Crystal & Symmetry & System & Functional & Remark & Seebeck coefficient at 300 K and a carrier concentration of 1e+18 cm⁻³ [uV/K] & Seebeck coefficient at 300 K and a carrier concentration of 1e+19 cm⁻³ [uV/K] & Seebeck coefficient at 300 K and a carrier concentration of 1e+20 cm⁻³ [uV/K] & Seebeck coefficient at 300 K and a carrier concentration of 1e+21 cm⁻³ [uV/K] \\
\hline
La3 S6 Sb1 & Cmc2$_{1}$, orthorhombic & electron transport & HSE06 + SOC & - & -581 & -384 & -195 & -50 \\
ordered CaHf$_{0.5}$Zr$_{0.5}$O$_{3}$ & P2$_{1}$/c, monoclinic & hole-type charge carriers & r2SCAN + SOC & - & 622 & 425 & 243 & 113 \\
Pb1 S3 Sn1 & Pnma, orthorhombic & electron transport & HSE06 + SOC & - & -546 & -350 & -177 & -54 \\
LiSrAlF6 & P-31c & holes & HSE06 + SOC & The holes are so heavy that they may hop rather than move in bands, which the calculation assumes & 860 & 662 & 464 & 269 \\
As2 O1 Sr4 & I4/mmm, tetragonal & hole-type charge carriers & HSE06 + SOC & - & 533 & 336 & 151 & 44 \\
ZrS3 & P21/m & holes & r2SCAN + SOC & - & 607 & 410 & 226 & 92 \\
Ag1 Bi1 Cr4 O14 & I4, tetragonal & hole-type charge carriers & HSE06 + SOC & The holes are so heavy that they may hop rather than move in bands, which the calculation assumes & 765 & 567 & 367 & 159 \\
Ba3 Nb2 O9 Sr1 & P$\bar{3}$m1, trigonal & hole-type charge carriers & r2SCAN + SOC & - & 744 & 546 & 354 & 185 \\